Computed values

HISS gives a Si dangling bond (backed by two C and one N) with added Cl near the interface of nitrided SiO2 on 4H-SiC(11-20) (0.7 Å into the 4H-SiC from interface 1) (remark: one site in one model; shallow levels aren't counted; a lower structure may be missing; includes a wider rearrangement of the stack) a stable charge across the gap of 4H-SiC of 0.00 e.